DFT results

## costibite CoSbS (Pmn21), -3% biaxial strain in the (100) plane
DFT-PBEsol results
remark: doubtful
average DOS within approximately ±0.2 eV of the Fermi level: 0.090 states/eV per atom

## SnO$_2$ (stannic oxide) (P3$_2$21, #154)
DFT-PBEsol results
electron effective mass m*: 0.31 mₑ
lab value: SnO2 (P42/mnm): electron mass = 0.3 m_e (density-of-states)

## TiCaO$_2$Se (Amm2, #38), P = 10 GPa
vdW-DF-cx results
cell volume per atom: 15 Å^3/atom

## NiFeO$_2$ (P4/mmm, #123)
MACE-MPA-0 (machine-learned potential) results
remark: without LO-TO splitting
highest phonon wavenumber at q = 0 (without LO–TO splitting): 429 cm-1

## Heusler Co2MnGa (Fm-3m), +1.5% uniaxial strain along [110]
DFT-PBE results
magnetic moment per atom: 1.0 μ_B/atom
lab value: unstrained Co2MnGa (Fm-3m): saturation moment per atom = 1.02 μB

## NbTiGe2 (Cmmm)
DFT-PBE results
cell volume per atom: 17 Å^3/atom

## MoSSe (P3m1, #156), (0001) biaxial strain, ε = +1.5%
GFN1-xTB (tight binding) results
remark: doubtful: it relaxed to a cell whose proportions differ from the given one's by over 8%
computed minimum direct band gap: 0.503 eV

## ordered AlSe$_{0.5}$S$_{0.5}$ (P$\bar{6}$m2, #187), biaxially strained by -2.25% in the (0001) plane, cell otherwise fixed
PBE+D3(BJ) results
static ε$_r$: 8